Formula & Symmetry & Case & Method & Result & measured \\
\hline
Ti$_4$NiAg & Cmmm & in the Ti$_4$PdAg lattice & HISS+SOC & calculated energy gap 0.00 eV & - \\
TaWV2S8 & Pmm2 & +2.4% biaxial strain in the (010) plane, other dimensions held & PBEsol+DMFT & maximum PM-phase persistent d-shell moment 0.920 μ_B; highest instantaneous on-site magnetic moment of the d electrons 1.959 μ_B; quasiparticle mass enhancement 1/Z 1.654 & - \\
10H-SiC & P3m1 & - & mTASK & calculated E$_g$^dir 3.991 eV & SiC (3C, F-43m): smallest direct gap 5.8 eV (X5v-X1c critical point transition, assigned with band calculation, reflectivity) \\
KBi$_2$NbO$_6$ & C2/m & - & HSE06 & V/N 16.3 Å³ per atom & - \\
TiCu$_3$ & Pmmn & -1% [010] uniaxial strain & AM05 & average DOS within approximately ±0.2 eV of the Fermi level 0.672 states/eV per atom & - \\
ZnTiGa$_2$ & P4/mmm & in the MgTiGa$_2$ lattice & HSE06 & average DOS within approximately ±0.2 eV of the Fermi level 0.245 states/eV per atom; average electron speed at the Fermi level 8.094 10⁵ m/s & - \\
LaSrPdAg & Amm2 & - & LAK & average DOS within approximately ±0.2 eV of the Fermi level 0.785 states/eV per atom; average electron speed at the Fermi level 4.228 10⁵ m/s & - \\
Cs$_2$Cu$_2$TeSe & Pm & - & PBEsol & calculated energy gap 1.41 eV & - \\
Sr$_2$LiO$_2$Br & R-3m & - & M08-HX & calculated E$_g$^dir 6.593 eV & - \\
Ba4TeSI2 & P2/m & - & optB88-vdW & average DOS within approximately ±0.2 eV of the Fermi level 0.529 states/eV per atom & - \\
ZnNiH$_3$ & Pm-3m & - & PBEsol+DMFT & calculated energy gap 0.00 eV & - \\
PbHfO$_3$ & C2/m & - & HSE06 & crystal density 9.407 g/cm^3; mean nearest-neighbour distance 2.086 angstrom; unit-cell edge length a 11.02 angstrom; lattice constant b 3.993 angstrom; length of lattice vector c 7.010 angstrom; angle β between the conventional lattice vectors a and c 96.98 deg & - \\